First-principles data

Task: estimate the r2SCAN + T-matrix and Boltzmann transport result for Li_Si in 4H-silicon carbide (4H, Si(k) site, q = -3, defect concentration 1×10²⁰ cm⁻³, free-carrier scattering neglected, directionally averaged) (remark: this method missed its lab check on dopants that give free carriers).
Answer: lattice thermal conductivity at 300 K (with only the defect's mass change) 360 W/(m K)